Task: estimate the HSE06 result for substitutional Mg on the Al site adjacent to a vacancy on the O sublattice in corundum (Al$_2$O$_3$) (charge 0, spin 1/2, about C1 symmetry, nucleus: Al with 5 O at 1.84 to 1.96 Å, with the most spin) (remark: the isotropic part lacks core polarization).
Answer: principal ²⁷Al hyperfine value (smallest in size) 181 MHz, principal ²⁷Al hyperfine value (middle in size) 181 MHz and principal ²⁷Al hyperfine value (largest in size) 230 MHz